Computed values

ordered Zr0.75Ti0.25S2 (R-3m, No. 166) by r2SCAN+rVV10 → computed band gap of the monolayer 1.01 eV
Cu2TcCl6 (R-3, No. 148) by HSE06 → computed band gap of the monolayer 1.92 eV
C6H6NNaO3S (P21/c, No. 14) by HSE06 → computed band gap of the monolayer 4.40 eV
Ba2PtGe (R3m, No. 160) by r2SCAN+rVV10 → computed band gap of the monolayer 0.00 eV
GdInI6 (C2, No. 5) by r2SCAN+rVV10 → computed band gap of the monolayer 2.09 eV, computed smallest vertical gap between same-spin bands of the free-standing layer 2.11 eV, computed Eg (monolayer, with SOC) 1.74 eV
AsSeS (C2/m, No. 12) by HSE06 → computed band gap of the monolayer 1.69 eV
HgAsP (Cm, No. 8) by HSE06 → computed band gap of the monolayer 0.84 eV
AuGaTe3 (P-1, No. 2) by HSE06 → computed band gap of the monolayer 1.34 eV
PtTiF6 (C2/m, No. 12) by HSE06 → computed band gap of the monolayer 3.36 eV
CaPdCl6 (P-31c, No. 163) by HSE06 → computed band gap of the monolayer 3.07 eV
NaMn3Br8 (C2/m, No. 12) by r2SCAN+U+rVV10 → computed band gap of the monolayer 0.00 eV, computed monolayer band gap in one spin channel 3.92 eV
KS2F9 (P-1, No. 2) by r2SCAN+rVV10 → computed band gap of the monolayer 4.15 eV, computed minimum direct band gap of the monolayer 4.19 eV